Computed values

formula, symmetry, case, functional, remark, result
interstitial oxygen close to the interface of SiO₂ with the (11-20) face of 4H-SiC, -, "1.4 Å into the 4H-SiC from interface 1, bonded to 2 Si at charge +2, bonded to 3 Si at charge -2", DFT-HSE06, one site in one model; includes a wider rearrangement of the stack; its rebonding leaves an atom further out short of a bond; the defect moves or rebonds away from this site; this method missed its lab check, U_eff (q = +1) 1.00 eV; U_eff (q = 0) 2.80 eV
the third transition state in the aqueous cleavage of the Si-F bond of Si(OH)3-F by water, -, "2 further explicit waters, in pure water, associative path; at this point: Si-F breaks and 2 H transfers", ωB97M-V/SMD//B3LYP-D4, -, Si-F WBO (bond to leaving group) 0.24; IAO net charge q(Si) of the central atom 1.92 e; leaving F atom charge (IAO) -0.62 e
saddle point for the gas-phase GeCl(NH₂)₃ + NH₃ → Ge(NH₂)₄ + HCl protonolysis reaction, -, step 1 of 2 along the singlet reaction coordinate, ωB97X-D3(BJ), -, Ge–Cl distance (bond broken in the reaction) 2.81 Å; Ge–Cl Mayer BO (bond cleaved in the reaction) 0.41; H–N distance (bond broken in the reaction) 1.04 Å; H–N Mayer BO (bond cleaved in the reaction) 0.88; Ge-N bond distance (bond that forms during the reaction) 2.00 Å; Mayer bond order of the Ge–N bond formed in the reaction 0.68
TiC (titanium carbide), "Fm-3m, cubic", "rhodium diffusion by exchange with a vacancy, occupying the Ti lattice site, associated with a missing Ti atom", optB86b-vdW on r2SCAN geometries, not checked against measurements; an upper bound; a lower path may be missing; activation energies built on it missed their lab check, "migration energy for three-dimensional diffusion 5.20 eV; highest transition-state energy among the impurity hops, referenced to the ground-state impurity–vacancy complex 4.51 eV"
one additional Cl atom incorporated in an amorphous Ta₇₅Si₂₅ matrix, -, "one periodic cell, energetically preferred site, d(Ta) = 2.35, 2.38, 2.38, 2.40, 2.47, 2.48 Å", DFT-r2SCAN, "a most stable site has a host atom moved to another place, and a lower one may have been missed; a learned potential made the glass", "wavenumber of the lowest of three localised chlorine modes in a rigid host 237 cm^-1; second-highest of the three vibrational frequencies of Cl in the frozen host 357 cm^-1; Cl vibrational frequency (frozen host, highest of three modes) 392 cm^-1"
Si–O bond cleavage in Si(OSiH₃)(OH)₂-OSiH₃ (a cluster model of SiO₂) by F⁻ in aqueous solution, -, "with 2 extra explicit water molecules and 1 M etchant, via an associative route", DLPNO-CCSD(T)/CBS//B3LYP-D4 plus ωB97M-V/SMD solvation, this method missed its lab check, "Gibbs free energy of association of the separated reactants into the reactant complex at 25 °C 7.6 kJ/mol; free energy of the Si–F bond-forming transition state TS1 relative to the isolated reactants at 25 °C 21.4 kJ/mol; ΔG(INT) vs. separated reactants (adduct, 25 °C) 11.3 kJ/mol; Gibbs free energy change ΔG on going from the separated reactants to the second TS (Si–O scission) at 25 °C 54.0 kJ/mol; Gibbs energy ΔG of the post-reactive complex relative to the reactants at infinite separation (25 °C) 22.2 kJ/mol"
polar o-phase (Pca21) Hf₀.₅Zr₀.₅O₂ (001) film with 6 layers of metal ions and vacuum on both sides, -, "polar axis c, Hf and Zr in alternating planes, 1×2 cell, with 2 OH⁻ on the positive face and 2 H⁺ on the negative face, doped with 2 Dy for Hf and 1 O vacancy per 53 Å² cell, dopants in the outermost cation layer at the positive face", r2SCAN on r2SCAN+rVV10 geometries, not checked against measurements; includes a lasting rearrangement of the host; sensitive to the arrangement of H, change in vacuum-level offset upon doping (positive-polarization face minus negative-polarization face) -0.19 eV
alpha-alumina, "R-3c, rhombohedral", "yttrium–gallium complex (Y_Al–Ga_Al), energetically preferred configuration in each charge state", DFT-HSE06, its two charges lie on unlike sites or axes; not checked against measurements, trap level Et − Ev (+/0) 0.49 eV; linear pressure coefficient of ε(+1/0) − E_VBM -5 meV/GPa; pressure derivative of the (+1/0) level depth below the conduction-band minimum 56 meV/GPa
"surface reaction AlH(CH₃)I* → AlHI* + CH₃* on η2 CuAl(001) (Al/Cu termination, b < c < a setting)", -, -, RPBE//rev-vdW-DF2, this method puts whole depositions too far uphill, ΔrE for separately adsorbed species 0.19 eV
C (carbon), "Fd-3m, cubic", "nitrogen–beryllium complex (N_C–Be_C), charge +1, spin 1, about C3v symmetry, nucleus: C with 4 C at 1.54 Å, 3.8 Å from the atom with the most spin, mean of 6 alike", PBEsol on HSE06 geometries, -, ¹³C isotropic hyperfine parameter a_iso 0.74 MHz; anisotropic ¹³C HFC A_aniso (A∥ = A_iso + 2A_aniso) 0.78 MHz; N↑ − N↓ in the atom's Voronoi cell 0.010 electrons
ZnEt2 adsorbed on bare 4H-SiC(11-20), -, "coverage 0.93 per nm², reacted: split into ZnC2H5 (on C and Si) and C2H5 (on Si), 1 Zn-C bond opened", HSE06-D3//r2SCAN+rVV10, the same calculation in r2SCAN+rVV10 missed its lab check; other products may be lower, adsorption energy of the reacted state relative to the gas-phase molecule (negative if exothermic) -3.83 eV
"protonolysis intermediate (RhF₆ + CH₃SH → Rh(CH₃S)F₅ + HF, gas phase)", -, "quartet, reactive bonds: old Rh-F and new H-F only", PW6B95-D3(BJ)//ωB97X-D3(BJ), not checked against measurements, H − H(separated reactants) at 298 K -252.4 kJ/mol
clean (110) surface of molybdenum, -, "W atom (bonded to 5 Cl, and to 2 Mo of the surface) of intact adsorbed WCl5, adsorption density 0.89 nm⁻²", r2SCAN ΔSCF on r2SCAN+rVV10 geometries, "its lab check passed, but had no case like this; its calibration, in a metal, may not carry over; at best metastable, as a reacted form is lower; less sure for a transition metal in a compound", "W 4f7/2 binding energy (referenced to the Fermi level, calibrated to one measured line) 31.60 eV"
"IrCl(CO)₂ + N₂O → IrOCl(CO)₂ + N₂ (O transfer, gas phase)", -, -, PBE0-D3(BJ)//ωB97X-D3(BJ), "the same calculation in ωB97M-V missed its lab check on activation energies; part of the path wasn't followed, so the barrier may be higher; strong spin-orbit coupling is left out; a far lower saddle may exist", enthalpic barrier at 298 K from infinitely separated reactants along the singlet reaction path 107.6 kJ/mol
O interstitial near the amorphous Al₂O₃/amorphous In₃GaZn₂O₈ interface, -, "1.3 Å from interface 1 in a-Al₂O₃, bonded to 2 O for q = +2 and to 3 Al for q = -2", DFT-HSE06, one site in one model; shallow levels aren't counted; includes a wider rearrangement of the stack; the defect moves or rebonds away from this site; its depth differs with its charge, energetically favored charge state with the Fermi level at the top of the valence band of amorphous In₃GaZn₂O₈ 1 e; stable charge state at the CBM of amorphous In₃GaZn₂O₈ -2 e
reactant complex of the gas-phase addition Mo((CH3)3CN)2(N(CH3)2)2 + N2H4 → Mo((CH3)3CNH)((CH3)3CN)(N(CH3)2)2(NH2NH), -, 2S+1 = 1, PW6B95-D3(BJ)//ωB97X-D3(BJ), not checked against measurements, H − H(separated reactants) at 298 K -25.2 kJ/mol